Task: estimate the r²SCAN result for sulfur on Si sites in the tetragonal WSi₂(110) / N-terminated TiN(111) coincidence interface (substituting for Si on the interface plane, one solute atom per 0.71 nm², matched at 4:9 surface cells, rotated by 0.2°, TiN strained by 1.2% and 0.4%) (remark: not checked against measurements; an idealized interface, with no sites tried inside the TiN).
Answer: segregation energy E_seg (zero: solute substituting in bulk WSi₂, negative: bound) -1.54 eV

Q: What does r²SCAN give for W substituting for Si at the (112)[1-10] symmetric tilt grain boundary in C11b WSi2 (one antisite atom per 0.82 nm²) (remark: not checked against measurements; the antisite atom relaxes over 1 Å off that site)?
A: The segregation energy at the most stable site, relative to a substitutional site in bulk WSi₂ (negative = favorable segregation) is -2.77 eV.